| compound | symmetry | system | functional | remark | near-Fermi-level density of states (DOS, window half-width ≈ 0.2 eV) [states/eV per atom] |
|---|---|---|---|---|---|
| Pt₃Cu(1 1 0) surface | P4/mmm, #123 | 9.7 Å film | HISS | - | 0.653 |
| ZrInSn(0 0 1) surface | Cmcm, #63 | 4.2 Å film | v2-sregTM | doubtful | 0.412 |